Computed values

intermediate IM2 in the Ta-O bond-breaking reaction of HF$_2$⁻(aq) with the Ta$_2$O$_5$ model cluster TaO(OH)$_2$-OTaO(OH)$_2$, 1 further explicit water, etchant at 1 mol/L, a path on which the metal first binds the new group; at this point: with the bond whole and a new group other than water on the metal by B3LYP-D4/C-PCM -> interatomic distance r(Ta-O) for the bond to the departing group 1.890 angstrom